HSE06 on r2SCAN geometries run on non-crystalline In-Zn oxide of metal composition In:Zn = 2:1, O atom (bonded to 2 In and 2 Zn at 1.92 to 2.23 Å), defect-free, quenched sample 7 (remark: such values missed their lab check; a learned potential made the glass) finished: ¹⁷O quadrupole coupling C_Q (eQV_zz/h) = 2.12 MHz
HSE06 on r2SCAN geometries run on amorphous In-Ga-Zn oxide (In:Ga:Zn = 2:1:3), O atom (bonded to 1 In and 3 Zn; 2.47 Å from the defect) at an O vacancy holding one H (charge +1; as H on metal; the missing O was bonded to 1 Ga and 2 Zn; nearest metals Ga at 1.8 Å, Zn at 1.9 Å, Zn at 2.1 Å, Zn at 2.9 Å and Ga at 3.3 Å) (remark: such values missed their lab check; a learned potential made the glass) finished: ¹⁷O quadrupole coupling C_Q (eQV_zz/h) = 1.66 MHz
LAK on r2SCAN geometries run on amorphous In-Ga-Zn oxide (In:Ga:Zn = 1:3:2), O atom (bonded to 1 Ga and 3 Zn; 3.21 Å from the defect) at an O vacancy (charge +2; the missing O was bonded to 1 In, 1 Ga and 2 Zn; nearest metals Ga at 1.9 Å, Zn at 2.3 Å, Zn at 2.3 Å, In at 2.8 Å and Zn at 3.4 Å) (remark: such values missed their lab check; a learned potential made the glass) finished: ¹⁷O quadrupole coupling C_Q (eQV_zz/h) = 3.17 MHz
r2SCAN meta-GGA run on amorphous oxide with a metal composition of In:Ga:Zn = 1:3:6, O atom (bonded to 1 In and 3 Zn; 2.75 Å from the defect) at an O vacancy (charge 0; the missing O was bonded to 1 Ga and 3 Zn; nearest metals Ga at 1.6 Å, Zn at 1.6 Å, Zn at 2.1 Å, Zn at 2.4 Å and Ga at 3.4 Å) (remark: such values missed their lab check; a learned potential made the glass) finished: ¹⁷O quadrupole coupling C_Q (eQV_zz/h) = 2.83 MHz, ηQ = 0.62
HSE06 on r2SCAN geometries run on amorphous oxide with a metal composition of In:Ga:Zn = 3:2:1, O atom (bonded to 2 In and 2 Zn; 3.81 Å from the defect) at an O vacancy (charge +2; the missing O was bonded to 2 In, 1 Ga and 1 Zn; nearest metals In at 2.4 Å, In at 2.5 Å, Ga at 2.6 Å, Zn at 2.9 Å and Zn at 3.0 Å) (remark: such values missed their lab check; a learned potential made the glass) finished: ¹⁷O quadrupole coupling C_Q (eQV_zz/h) = 2.39 MHz
HSE06 on r2SCAN geometries run on amorphous In-Ga-Zn oxide (In:Ga:Zn = 2:1:2), O atom (neighbours Ga at 1.84 Å (which has 4 O), Zn at 1.99 Å (3 O), In at 2.14 Å (5 O); 2.62 Å from the defect) at an O vacancy with one H 2.3 Å away (charge -1; as H on metal; the missing O was bonded to 2 In and 1 Zn; the metals nearest to the vacant site are In at 1.6 Å, In at 1.8 Å, Zn at 2.3 Å, Zn at 2.8 Å and Zn at 3.3 Å) (remark: such values missed their lab check; a learned potential made the glass; metals trap two of the electrons, and in HSE06 such forms are almost never as stable as charge +1) finished: ¹⁷O quadrupole coupling C_Q (eQV_zz/h) = 4.89 MHz, ηQ = 0.82
HSE06 on r2SCAN geometries run on non-crystalline Ga-Zn oxide of metal composition Ga:Zn = 2:1, O atom (bonded to 3 Ga; 2.61 Å from the defect) at interstitial H (charge -1; as a hydroxyl; nearest metals Ga at 2.4 Å, Zn at 2.7 Å, Ga at 2.7 Å, Ga at 3.0 Å and Zn at 3.1 Å) (remark: such values missed their lab check; a learned potential made the glass; metals trap two of the electrons) finished: ¹⁷O quadrupole coupling C_Q (eQV_zz/h) = 5.76 MHz
r2SCAN meta-GGA run on amorphous oxide with a metal composition of In:Ga:Zn = 1:4:1, O atom (bonded to 2 Ga and 1 Zn; 2.67 Å from the defect) at interstitial H (charge -1; as H on metal; nearest metals Ga at 1.6 Å, Zn at 1.8 Å, Ga at 2.8 Å, Ga at 2.9 Å and In at 3.1 Å) (remark: such values missed their lab check; a learned potential made the glass; usually not the lowest form at this charge; includes a lasting rearrangement of the glass) finished: ¹⁷O quadrupole coupling C_Q (eQV_zz/h) = 6.35 MHz, ηQ = 0.76